Calculated properties

Within r2SCAN+rVV10, Co2FeAl4 (I4mm) is found to have a net magnetic moment μ of 0.50 μB per atom.

Within LDA, C7H6As2 (P21) (on the lattice of C7H6P2) is found to have a computed lowest direct bandgap of 1.961 eV.

rhombohedral Be₂CdS₂Se (R3m) was studied in r²SCAN, where its hole effective mass m_h* harmonically averaged over directions equals 0.499 m_e, its shear modulus (VRH average) equals 35.98 GPa, its VRH Young's modulus equals 92.72 GPa, its single-crystal elastic constant C11 equals 113.9 GPa and its single-crystal elastic constant C12 equals 45.77 GPa.

Within PBE0, triclinic C₁₁H₆ClO₃P (P1̄) (at 4.5 GPa) is found to have a computed band-gap energy of 3.75 eV.

Within HSE, trigonal CrTiZr₂S₈ (P3̄m1) is found to have a net magnetic moment μ of 0.18 μB per atom.

PuAl3 (Pm-3m) (+4.5% biaxial strain in the (001) plane) was studied in LDA (remark: doubtful: the result may have an error that comes from the set-up or the analysis), where its largest local spin magnetic moment μ_spin equals 4.811 μB.

orthorhombic AlLa₂ (Pnma) was studied in GGA-PBEsol, where its formation enthalpy equals -0.25 eV/atom.

triclinic In₄Au₅AgSb₄ (P1̄) (+1.5% biaxial strain in the (100) plane) was studied in r²SCAN, where its cell volume per atom equals 24.5 Å³/atom.

triclinic SnNaCl₃ (P1) (on the lattice of AgSnCl3) was studied in HSE, where its computed lowest direct bandgap equals 4.136 eV.

Within GGA-PBEsol, LuCo (R-3m) is found to have a cell volume per atom of 17.7 Å³/atom.

Within MACE-MPA-0 (machine-learned potential), cubic NiPtFe₆ (Fm3̄m) (+2.25% biaxial strain in the (110) plane) is found to have a cell volume per atom of 12.5 Å³/atom.

Within r²SCAN, eta-Mn3N2 (I4/mmm) (spins alternating (110) planes) is found to have a cell volume per atom of 10.5 Å³/atom.

Within GW (G₀W₀@HSE06), hexagonal SrNiO3 (P63/mmc) (at 3 GPa) is found to have a R(589 nm) of 16.69 %, an index of refraction at 589 nm of 2.381, an optical constant k at λ = 589 nm of 0.000, an index of refraction at 193 nm of 1.236 and an optical constant k at λ = 193 nm of 1.508.

A sheet of NiCl₂ was studied in LDA, where its valence band maximum below the vacuum level equals 6.23 eV.

Within MS-B86bl, tetragonal AgY₄Mg₃ (P4/mmm) is found to have a N(E) within ~0.2 eV of E_F of 1.006 states/eV per atom.

Within optB86b-vdW, tetragonal Co₄WNb₅ (P4/mmm) (+0.75% uniaxial strain along [001]) is found to have a N(E) within ~0.2 eV of E_F of 1.159 states/eV per atom.

C22H10Cl4N2 (P-1) (at 3 GPa) was studied in HSE06+D3, where its computed lowest direct bandgap equals 2.043 eV.

orthorhombic Pt₅RhMg₆ (Cmmm) (-3% uniaxial strain along [010]) was studied in r²SCAN, where its cell volume per atom equals 15.2 Å³/atom.

tetragonal ZnCdO₂ (I4₁/amd) (at 2.5 GPa) was studied in GGA-PBEsol, where its cell volume per atom equals 11.3 Å³/atom.

Within PET-OMat-S (machine-learned potential), cubic IrCa₈ (Fm3̄m) (remark: without LO-TO splitting) is found to have a highest Γ-point phonon frequency of 219 cm^-1.

hexagonal CoTi₃Zr₃SeS (P6̄) was studied in r²SCAN, where its cell volume per atom equals 16.7 Å³/atom.

Within PET-OMat-S (machine-learned potential), trigonal MnLaSbO₆ (P312) is found to have a single-crystal elastic constant C44 of 54.22 GPa, a ν_H of 0.321, a speed of sound (longitudinal, polycrystalline) of 6.105 km s⁻¹, a transverse sound velocity v_t of the polycrystalline aggregate of 3.136 km s⁻¹ and a Debye temperature derived from elastic moduli of 438.2 K.

trigonal PtHf₂Zr₂Se₁₀ (P3m1) was studied in rev-vdW-DF2, where its cell volume per atom equals 24.2 Å³/atom.

Within TASK, CaFeTeO6 (P312) (spins parallel) is found to have a largest local spin magnetic moment μ_spin of 3.546 μB.